Computed values

With r2SCAN, we obtain for the (0001) facet of Mg₂PtF₂ (P3̄m1) a work function of 3.8 eV.

With r2SCAN, we obtain for the (100) facet of BaPtCd (Pnma) a work function of 2.1 eV.